Computed values

Platinum substituting for titanium (PtTi) in tetragonal strontium titanate (I4/mcm, No. 140) (total magnetic moment 0 μB for q = 0 and 1 μB for q = -1) was studied in r²SCAN (remark: one charge would lose its carrier to a band; depends on the cell's size; may include a distortion of the host itself; from an extrapolated curve; such barriers missed their lab check, and real ones can be far lower), where its classical activation energy for electron capture at charge 0, from the CC diagram equals 0.51 eV, its non-radiative electron-capture barrier by Marcus theory, starting from charge state 0 equals 0.50 eV and its Marcus activation energy for hole capture by the defect in charge state -1 equals 0.50 eV.
Within DD-r²SCAN, magnesium substituting for silicon next to boron substituting for silicon (MgSi–BSi) in 4H-silicon carbide (P63mc, No. 186) (on two quasi-cubic Si lattice sites, total spin moment 3 μB in the 0 charge state and 2 μB in the -1 charge state, a metastable rather than ground state in the -1 charge state) (remark: the spin is unsure; the carrier changes its orbital on the way; such barriers missed their lab check, and real ones can be far lower) is found to have a classical hole trapping barrier from configuration-coordinate potential energy curves, defect charge -1 before capture of 0.33 eV and a Marcus activation energy for hole capture by the defect in charge state -1 of 0.21 eV.
Phosphorus substituting for silicon next to germanium substituting for silicon (PSi–GeSi) in beta-silicon nitride (spin-polarized, total moment 1 μB at charge state 0 and 0 μB at charge state -1, not the lowest-energy structure but a metastable one at charge state 0) was studied in HISS (remark: one charge is never the lowest (negative U); it has rearranged away from the named sites; one vibration describes it poorly; such barriers missed their lab check, and real ones can be far lower), where its classical activation energy for electron capture at charge 0, from the CC diagram equals 0.01 eV, its non-radiative electron-capture barrier by Marcus theory, starting from charge state 0 equals 0.02 eV and its Marcus activation energy for hole capture by the defect in charge state -1 equals 0.05 eV.
Tin substituting for hafnium next to carbon substituting for oxygen (SnHf–CO) in monoclinic hafnium oxide (P21/c, No. 14) (O site with Hf coordination number 4 and average bond distance 2.20 Å, supercell moment 1 μB for charge -1, 0 μB for charge -2) was studied in HSE06 (remark: one charge is never the lowest (negative U); the host also self-traps holes; from an extrapolated curve; such barriers missed their lab check, and real ones can be far lower), where its classical hole trapping barrier from configuration-coordinate potential energy curves, defect charge -2 before capture equals 1.15 eV.
Gallium substituting for titanium (GaTi) in rutile titanium dioxide (total magnetic moment 2 μB for q = +1 and 1 μB for q = 0) was studied in HSE06 (remark: depends on the cell's size; the host also self-traps holes; from an extrapolated curve; such barriers missed their lab check, and real ones can be far lower), where its classical hole trapping barrier from configuration-coordinate potential energy curves, defect charge 0 before capture equals 0.19 eV and its Marcus activation energy for hole capture by the defect in charge state 0 equals 0.19 eV.
Within r²SCAN, C on O's site next to a vacancy of O in beta-Ga2O3 (C2/m) (on the O site with 3 Ga neighbours at a mean 1.91 Å and the O site with 4 Ga neighbours at a mean 2.01 Å, net spin 0 μB at charge +2 and 1 μB at charge +1, in a metastable form at charge +2) (remark: one charge is never the lowest (negative U); such barriers missed their lab check, and real ones can be far lower) is found to have a classical activation energy for electron capture at charge +2, from the CC diagram of 0.47 eV and a non-radiative electron-capture barrier by Marcus theory, starting from charge state +2 of 0.49 eV.
C on O's site in HfZrO4 (Pc) (on the O site with 1 Hf + 2 Zr neighbours at a mean 2.11 Å, net spin 0 μB at charge 0 and 1 μB at charge -1, in a metastable form at charge -1) was studied in HSE06 (remark: one charge is never the lowest (negative U); a lower electronic state was found; one vibration describes it poorly; from an extrapolated curve; such barriers missed their lab check, and real ones can be far lower), where its classical activation energy for electron capture at charge 0, from the CC diagram equals 0.08 eV and its non-radiative electron-capture barrier by Marcus theory, starting from charge state 0 equals 0.00 eV.
Within HSE06, arsenic substituting for oxygen (AsO) in α-alumina (R-3c, No. 167) (spin-polarized, total moment 0 μB at charge state +3 and 1 μB at charge state +2, not the lowest-energy structure but a metastable one at charge state +3) (remark: it has rearranged away from the named sites; one charge is never the lowest (negative U); from an extrapolated curve; such barriers missed their lab check, and real ones can be far lower) is found to have a classical activation energy for electron capture at charge +3, from the CC diagram of 1.56 eV.
Nickel substituting for zirconium (NiZr) in monoclinic zirconia (P21/c, No. 14) (spin-polarized, total moment 2 μB at charge state +2 and 1 μB at charge state +1, not the lowest-energy structure but a metastable one at charge state +2) was studied in HISS (remark: the same atoms are lower as another defect; a lower electronic state was found; the carrier changes its orbital on the way; the host also self-traps holes; from an extrapolated curve; such barriers missed their lab check, and real ones can be far lower), where its classical hole trapping barrier from configuration-coordinate potential energy curves, defect charge +1 before capture equals 0.06 eV.
Zirconium substituting for yttrium (ZrY) in cubic yttrium oxide (Y sublattice position coordinated by 6 O atoms, mean separation 2.28 Å, total spin magnetization 0 μB (charge state +1), 1 μB (charge state 0), metastable state of the +1 defect) was studied in HISS (remark: from an extrapolated curve; such barriers missed their lab check, and real ones can be far lower), where its classical activation energy for electron capture at charge +1, from the CC diagram equals 0.05 eV and its non-radiative electron-capture barrier by Marcus theory, starting from charge state +1 equals 0.05 eV.
Within HISS, a missing indium atom next to lithium substituting for zinc (VIn–LiZn) in IGZO (P2/m, No. 10) (cations ordered, In site, first shell of 6 O with mean distance 2.19 Å, m_tot = 1 μB at q = -1 and 2 μB at q = -2, metastable (not lowest-energy) state at q = -1) (remark: may be a broken-symmetry spin state; one charge is never the lowest (negative U); the carrier's state changes on the way, so the curve is extrapolated; the carrier changes its orbital on the way; from an extrapolated curve; such barriers missed their lab check, and real ones can be far lower) is found to have a classical activation energy for electron capture at charge -1, from the CC diagram of 0.21 eV.
Silicon substituting for gallium next to calcium substituting for gallium (SiGa–CaGa) in gallium nitride (total magnetic moment 1 μB for q = +1 and 0 μB for q = 0) was studied in HSE06 (remark: such barriers missed their lab check, and real ones can be far lower), where its classical activation energy for electron capture at charge +1, from the CC diagram equals 2.09 eV and its classical hole trapping barrier from configuration-coordinate potential energy curves, defect charge 0 before capture equals 0.05 eV.
Within DD-r²SCAN, a missing oxygen atom next to germanium substituting for silicon (VO–GeSi) in alpha-quartz silica (P3221, No. 154) (total magnetic moment 0 μB for q = 0 and 1 μB for q = -1) (remark: the same atoms are lower as another defect; from an extrapolated curve; such barriers missed their lab check, and real ones can be far lower) is found to have a classical activation energy for electron capture at charge 0, from the CC diagram of 0.03 eV and a non-radiative electron-capture barrier by Marcus theory, starting from charge state 0 of 0.02 eV.
Within HISS, calcium substituting for tin (CaSn) in rutile tin dioxide (P42/mnm, No. 136) (spin-polarized, total moment 2 μB at charge state +2 and 3 μB at charge state +1, not the lowest-energy structure but a metastable one at charge state +2) (remark: may be a broken-symmetry spin state; the spin is unsure; such barriers missed their lab check, and real ones can be far lower) is found to have a classical hole trapping barrier from configuration-coordinate potential energy curves, defect charge +1 before capture of 0.11 eV and a Marcus activation energy for hole capture by the defect in charge state +1 of 0.11 eV.
Cobalt substituting for lanthanum (CoLa) in hexagonal lanthanum oxide (total magnetic moment 5 μB for q = +3 and 6 μB for q = +2) was studied in HISS (remark: the same atoms are lower as another defect; may be a broken-symmetry spin state; the spin is unsure; the host also self-traps holes; such barriers missed their lab check, and real ones can be far lower), where its classical hole trapping barrier from configuration-coordinate potential energy curves, defect charge +2 before capture equals 0.00 eV and its Marcus activation energy for hole capture by the defect in charge state +2 equals 0.00 eV.
Within DD-r²SCAN, a missing nitrogen atom next to beryllium substituting for aluminum (VN–BeAl) in aluminum nitride (total magnetic moment 0 μB for q = 0 and 1 μB for q = -1) (remark: from an extrapolated curve; such barriers missed their lab check, and real ones can be far lower) is found to have a classical activation energy for electron capture at charge 0, from the CC diagram of 0.01 eV.
A native silicon interstitial next to a substitutional platinum impurity (Si_i–Pt_Si) in silicon (total magnetic moment 1 μB for q = +1 and 0 μB for q = 0) was studied in HISS (remark: it has rearranged away from the named sites; from an extrapolated curve; such barriers missed their lab check, and real ones can be far lower), where its classical hole trapping barrier from configuration-coordinate potential energy curves, defect charge 0 before capture equals 0.00 eV.
A missing indium atom next to magnesium substituting for indium (VIn–MgIn) in bixbyite indium oxide (In sites with 6 O ligands, mean bond length 2.18 Å, and 6 O ligands, mean bond length 2.19 Å, net spin moment 4 μB when the charge is +2 and 3 μB when it is +1) was studied in HISS (remark: the same atoms are lower as another defect; from an extrapolated curve; such barriers missed their lab check, and real ones can be far lower), where its classical activation energy for electron capture at charge +2, from the CC diagram equals 0.36 eV.
Within HISS, Mo on Zn's site in wurtzite ZnO (P63mc) (net spin 0 μB at charge +4 and 1 μB at charge +3) (remark: an unsure charge correction; from an extrapolated curve; such barriers missed their lab check, and real ones can be far lower) is found to have a classical activation energy for electron capture at charge +4, from the CC diagram of 0.50 eV.
Chlorine substituting for selenium (ClSe) in 2H-tungsten diselenide (P63/mmc, No. 194) (total magnetic moment 0 μB for q = +1 and 1 μB for q = 0) was studied in DD-r²SCAN (remark: such barriers missed their lab check, and real ones can be far lower), where its classical hole trapping barrier from configuration-coordinate potential energy curves, defect charge 0 before capture equals 0.89 eV.